Computed values

Formula; Space group; System; Functional; Result
Be3Ni2Si; P-3m1, #164; -; DFT (PBEsol); "density 5.18 g/cm³; energy above competing phases 42 meV/atom; states at Fermi level 0.25 per eV per atom"
MgGeN2 (magnesium germanium nitride); Pmc2_1, #26; temperature: 300; Boltzmann equation in the hybrid HSE06; "mean lattice thermal conductivity at 300 K by the Boltzmann equation in HSE06 84.37 W/(m K); lattice thermal conductivity in HSE06 at 300 K in the worst direction 60.3 W/(m K); ratio of the best direction's lattice thermal conductivity to the worst's at 300 K by the Boltzmann equation in HSE06 1.86; mean width of the phonons, as a share of their frequency, at 300 K by the Boltzmann equation in HSE06 0.40 %; share of the lattice thermal conductivity that is tunnelling between modes at 300 K by the Boltzmann equation in HSE06 0.14 %"